{"compound": "tetragonal NiAgAu4", "space_group": "P4/mmm, tetragonal", "method": "r²SCAN", "shortest Ni–Au bond length [Å]": 2.65, "Ag–Ag nearest-neighbor distance [Å]": 2.88, "Au–Au nearest-neighbor distance [Å]": 2.88}